Simulation summary

Calculations on ZrCuSiAs-type ZnLaAsO with DFT (r2SCAN) yield an energy of formation of -2.09 eV per atom.

Calculations on SiO2 in I4/mmm with DFT (r2SCAN) yield an energy of formation of -3.00 eV per atom. Measurements on SiO2 (alpha quartz, P3121) find a formation enthalpy of -910.94 kJ/mol.

Calculations on tetragonal MgCs₂GeTe₂Se₂ in No. 113 with HSEsol yield an energy of formation of -0.94 eV per atom.

Calculations on monoclinic GaO₂H₂Cl in No. 12 with DFT (r2SCAN) yield an energy of formation of -1.40 eV per atom.

Calculations on cubic Bi₃YO₆ in No. 206 with DFT (r2SCAN) yield an energy of formation of -1.85 eV per atom.

With r2SCAN+rVV10, we obtain for Ba2TiGeO6 in Pm-3m an energy of formation of -2.96 eV per atom.

Calculations on monoclinic BeAg₂SiO₄ in No. 7 with DFT (r2SCAN) yield an energy of formation of -1.93 eV per atom.

Calculations on CaNi(CO3)2 in R-3 with r2SCAN+U+rVV10 yield an energy of formation of -2.00 eV per atom.